Q: What does PBE+D3 give for γ-N<sub>4</sub>Si<sub>3</sub>?
A: The relative energy E<sub>rel</sub> (reference: P63/m structure) is 81.75 meV atom⁻¹.

Task: estimate the DFT (PBE) result for beta-Ge3N4 (P63/m) (started as P63).
Answer: relative energy E<sub>rel</sub> (reference: P63/m structure) 0.00 meV atom⁻¹